DFT results

| Formula | Symmetry | Case | Functional | Remark | Hf-177 isotropic HFCC [MHz] | Axial part (A∥ − A_iso)/2 of the ¹⁷⁷Hf hyperfine tensor [MHz] |
|---|---|---|---|---|---|---|
| monoclinic HfO2 | P21/c | Ca on Hf's site next to Sn on Hf's site, charge -1, spin 1/2, about C1 symmetry, nucleus: Hf with 7 O at 2.03 to 2.28 Å, 3.84 Å from the atom with the most spin | DD-PBE0 on HSE06 geometries | this charge is never the stable one; the isotropic part lacks core polarization | -3.20 | 1.79 |